First-principles data

dissociative electron capture by gaseous SiBrI to give SiI⁻ and atomic bromine | r2SCAN-D4//ωB97X-D3(BJ) (remark: not checked against measurements) | minimum energy thermochemically required for the reaction at 0 K 2.01 eV
dissociation of an isolated PO2Br molecule into PO2 and Br⁻ upon capture of a free electron | ωB97M-V//ωB97X-D3(BJ) (remark: not checked against measurements) | minimum energy thermochemically required for the reaction at 0 K -0.47 eV
gas-phase dissociative electron attachment e⁻ + AlCl2(NEtMe) → AlCl(NEtMe)⁻ + Cl | r2SCAN-D4//ωB97X-D3(BJ) (remark: not checked against measurements) | minimum energy thermochemically required for the reaction at 0 K 3.44 eV
dissociative ionization of gaseous ZrCl3Br into ZrCl3 + Br⁺ + 2 e⁻ by electron impact | r2SCAN-D4//ωB97X-D3(BJ) (remark: not checked against measurements) | minimum energy thermochemically required for the reaction at 0 K 16.11 eV
the gas-phase dissociative ionization e⁻ + GeH2Cl → GeHCl⁺ + H + 2 e⁻ | B2GP-PLYP-D3(BJ)//ωB97X-D3(BJ) (remark: not checked against measurements) | minimum energy thermochemically required for the reaction at 0 K 11.18 eV
gas-phase dissociative electron attachment e⁻ + SiH3(OPh) → SiH2(OPh)⁻ + H | ωB97M-V//ωB97X-D3(BJ) (remark: not checked against measurements) | minimum energy thermochemically required for the reaction at 0 K 2.16 eV
TaO⁺ formation from gas-phase TaOI (e⁻ + TaOI → TaO⁺ + I + 2e⁻) | B2GP-PLYP-D3(BJ)//ωB97X-D3(BJ) (remark: not checked against measurements; includes a large, rough spin-orbit shift; a ground state's spin is unsure) | minimum energy thermochemically required for the reaction at 0 K 10.89 eV
gas-phase dissociative ionization e⁻ + AlMe2(CH2tBu) → AlMe(CH2tBu)⁺ + CH3 + 2 e⁻ | B2GP-PLYP-D3(BJ)//ωB97X-D3(BJ) (remark: not checked against measurements) | minimum energy thermochemically required for the reaction at 0 K 9.17 eV
electron ionization of gaseous CF3CO with neutral loss of CF3 to leave CO⁺ and 2 free electrons, parent molecule: trifluoroacetyl radical | r2SCAN-D4//ωB97X-D3(BJ) (remark: not checked against measurements) | minimum energy thermochemically required for the reaction at 0 K 14.27 eV
gas-phase dissociative ionization e⁻ + SnMe(OMe) → SnMe⁺ + OCH3 + 2 e⁻ | PBE0-D3(BJ)//ωB97X-D3(BJ) (remark: not checked against measurements) | minimum energy thermochemically required for the reaction at 0 K 9.97 eV
dissociative ionization of gaseous MoCl2I into MoClI + Cl⁺ + 2 e⁻ by electron impact | r2SCAN-D4//ωB97X-D3(BJ) (remark: not checked against measurements) | minimum energy thermochemically required for the reaction at 0 K 17.03 eV
gas-phase dissociative ionization e⁻ + SnMe(OH)3 → SnMe(OH)2⁺ + OH + 2 e⁻ | ωB97M-V//ωB97X-D3(BJ) (remark: not checked against measurements) | minimum energy thermochemically required for the reaction at 0 K 11.13 eV